DFT results

shorted thin-film capacitor of wurtzite-structured Zn$_{0.67}$Mg$_{0.33}$O(0001) with V-terminated VN(111) as top and bottom electrodes, 8 cation planes thick, ordered alloy with zigzag chains of the rarer cation, rock-salt VN strained to fit the film, single domain, at the interface that the polarization points toward
functional: r2SCAN+rVV10
remark: not checked against measurements; an electrode reconstructed; an interface reacted; the film reconstructed here
areal number density of film Zn to electrode V contacts: 11.0 per nm²
minimum d(Zn–V) across the interface (film Zn, electrode V): 3.01 Å
average Zn(film)–V(electrode) contact distance: 3.05 Å